First-principles data

Calculations on Ba2SrRuSe6 (I4/m) with HSE06 yield a magnetic moment per atom of 0.00 Bohr magnetons per atom.